Computed values

- Ga3NiHf2 in R-3m: DFT (r2SCAN) largest atomic moment 0.47 μB, magnetisation 0.00 T, size of the spin polarisation at Fermi level 0.00 %, lead of parallel spins over the best other order -9 meV per magnetic atom
- Ca4Sb2O(001) (I4/mmm)/BaAu2P4(001) (Fddd): r2SCAN+rVV10 shortest distance across 2.53 Å
- Al2O3–CrIr interface: r2SCAN with HSE06 band edges (remark: a learned potential made the glass; doubtful) hole barrier 3.88 eV
- BaBiO3(111) (C2/m)/InAs(110) (F-43m), fit 2: r2SCAN+rVV10 with HSE06 band edges valence offset (film less substrate) -0.477 eV, conduction offset (film less substrate) -0.180 eV
- PtGe2(101) (Pnnm)/W(100) (Im-3m): r2SCAN+rVV10 work of separation 4.19 J/m², shortest distance across 2.58 Å, contact potential 0.0836 eV
- CaTe(100) (Fm-3m)/Ca4Al6O13(100) (I-43m): r2SCAN+rVV10 with HSE06 band edges valence offset (film less substrate) 4.05 eV, conduction offset (film less substrate) 0.478 eV
- Sn(101) (I4_1/amd)/RbLuO2(0001) (R-3m) interface: r2SCAN+rVV10 with HSE06 band edges (remark: this method failed a lab check: a barrier's change between two metals on one substrate) electron barrier 4.42 eV, hole barrier 0.754 eV
- Fe(110) (Im-3m)/GaAs(110) (F-43m): r2SCAN+rVV10 shortest distance across 2.40 Å, interface dipole 0.656 eV
- MgRh2O4(111) (Fd-3m)/MoTe2(0001) (P6_3/mmc): r2SCAN+rVV10 with HSE06 band edges valence offset (film less substrate) -0.565 eV, conduction offset (film less substrate) 1.34 eV
- GaN/Al0.8125Ga0.1875N on AlN(0001): HSE06 + spin-orbit coupling electron barrier from the first layer into the second 1.07 eV, calculated first layer's gap 3.32 eV, calculated second layer's gap 5.18 eV
- I4/mcm Nb5Si3(110) on P212121 ZnO2H2(001), fit 2: r2SCAN+rVV10 (remark: this method failed a lab check: work of separation) work of separation 2.25 J/m²
- Mg(0001) (P6_3/mmc)/V3B4(112) (Immm): r2SCAN+rVV10 work of separation 2.45 J/m², shortest distance across 2.27 Å, contact potential -0.906 eV